Simulation summary

MACE-MPA-0 (machine-learned potential) gives LiAg$_7$O$_4$ (R$\bar{3}$m) a frequency of the lowest Γ-point optical mode (negative values denote imaginary frequencies) of 16.36 cm-1.